amorphous In-Ga oxide (In:Ga = 3:1), O atom (bonded to 4 In; 3.57 Å from the defect) at an O vacancy holding one H (charge +1; as H on metal; the missing O was bonded to 4 In; nearest metals In at 2.2 Å, In at 2.4 Å, In at 2.6 Å, In at 2.7 Å and Ga at 2.9 Å) / r2SCAN (remark: such values missed their lab check; a learned potential made the glass) / ¹⁷O quadrupole coupling constant (C_Q): 2.85 MHz / electric field gradient asymmetry parameter: 0.73
(CH₃)₂NNH₂ adsorbed on the Mo(110) surface precovered with 3.6 × 10^14 PF₃/cm², slab area 1.12 × 10⁻¹⁴ cm² per cell / rev-vdW-DF2 / adsorbate net charge from Bader charge analysis: 0.18 e / work function change upon adsorption, ΔΦ: -0.75 eV / highest harmonic vibrational frequency of the adsorbate: 3341 cm-1